Compound & Symmetry & Case & Functional & Theoretical band-gap energy [eV] & experiment \\
\hline
MnGeO₂ & Cmc2₁ & under biaxial strain of -1% in the (010) plane & r²SCAN+rVV10 & 1.39 & - \\
paramontroseite VO2 & Pnma & +2% uniaxial strain along [001], other dimensions held & PBEsol+DMFT & 0.00 & unstrained VO2 (P21/c): band gap = 0.7 eV (300 K) \\
CdZn3S2Se2 & Pmm2 & - & hybrid DFT (HSE06) & 2.23 & - \\
Sr2ScIn3O8 & R-3m & on the lattice of Sr2In3GaO8 & evGW0@r²SCAN & 4.00 & - \\